Within r2SCAN+rVV10, the reaction Hf-N + HF → Hf-F + H-N of one molecule with one Hf-N bond in vitreous Hf2Si2O5N2 (cleavage product of one typical scissile bond (2.21 Å), from attack at Hf bearing 5 O and 1 N, leaving-group N attached to 1 Si and 3 Hf at 99°, 104° and 120° to the original bond) (remark: a learned potential made the glass; other bonds change too; the molecule splits at another bond first; the attacked bond doesn't fully break) is found to have a Bader charge of the attacked Hf of 2.69 e, a Bader charge of the leaving N of -1.82 e, a Bader charge of the molecule's F of -0.76 e and a Bader charge of the transferred H of 0.42 e.
The reaction Hf-O + H2 → Hf-H + H-O of one molecule with one Hf-O bond in vitreous HfO2 (at one 2.17 Å bond picked as typical, with the attacked Hf bonded to 7 O, and the leaving O to 4 Hf at angles of 101°, 106° and 130° to the bond, before the molecule comes) was studied in r2SCAN+rVV10 (remark: a learned potential made the glass), where its Bader charge of the attacked Hf equals 2.66 e and its Bader charge of the leaving O equals -1.31 e.